DFT results

At the PBEsol level, Na6GeSe (P-6m2) shows a density of states within about 0.4 eV of the Fermi level of 0.283 states/eV per atom.

According to r2SCAN, EuAg5 (P6/mmm) (remark: doubtful) has a density of states within about 0.4 eV of the Fermi level of 1.005 states/eV per atom and a spin polarisation near the Fermi level of 60.65 %.

According to LDA, CoFeLi2P2 (P-4m2) has a density of states within about 0.4 eV of the Fermi level of 0.322 states/eV per atom.

According to PBE, a neutral vacancy on the titanium sublattice (site 3 of 3) in Ti5Nb3Si8 (Cmmm) (32-atom simulation cell) has a density of states within about 0.4 eV of the Fermi level of 0.662 states/eV per atom.

According to PBE, Zr3Hf3C2N4 (Amm2) (remark: doubtful) has a density of states within about 0.4 eV of the Fermi level of 0.242 states/eV per atom.

According to PW91, a neutral vacancy on the niobium sublattice (3-fold site) in AlNb3C2 (P6_3/mmc) (48-atom simulation cell) has a density of states within about 0.4 eV of the Fermi level of 0.304 states/eV per atom.

According to PBE, carbon substituting for nitrogen in AlGaNAs (Pmm2) (on 1 of 8 sublattice sites) (remark: doubtful: the average over energy may be far from the value at the Fermi level itself, and can even change the other way) has a density of states within about 0.4 eV of the Fermi level of 0.176 states/eV per atom.

At the PBEsol+D3(BJ) level, La substituting for Ca in CaLi2 (I41/amd) (1 in 8) shows a density of states within about 0.4 eV of the Fermi level of 0.818 states/eV per atom.

According to PBEsol, body-centered cubic Mo has a density of states within about 0.4 eV of the Fermi level of 0.624 states/eV per atom.

At the PBEsol level, CsTe2O6 (R-3m) shows a density of states within about 0.4 eV of the Fermi level of 0.029 states/eV per atom.

At the GFN1-xTB (tight binding) level, GeCSi6 (Cm) shows a density of states within about 0.4 eV of the Fermi level of 0.106 states/eV per atom.

At the PBE level, lead substituting for molybdenum (next to 4 Mo and 4 W) in Mo2W (C2/m) (on 1 of 24 sublattice sites) shows a density of states within about 0.4 eV of the Fermi level of 0.563 states/eV per atom.

According to r2SCAN, arsenic substituting for tin in D019 SnNi3 (on 1 of 6 sublattice sites) has a density of states within about 0.4 eV of the Fermi level of 0.744 states/eV per atom.

At the r2SCAN level, neutral silicon on the tin site in SnSi3CGe3 (Pmm2) (32-atom simulation cell) shows a density of states within about 0.4 eV of the Fermi level of 0.108 states/eV per atom.

According to optB88-vdW, HfPtSe2Te2 (P3m1) has a density of states within about 0.4 eV of the Fermi level of 0.171 states/eV per atom.

According to r2SCAN, a neutral N interstitial in In2NP (P3m1) (36-atom cell) has a density of states within about 0.4 eV of the Fermi level of 0.204 states/eV per atom.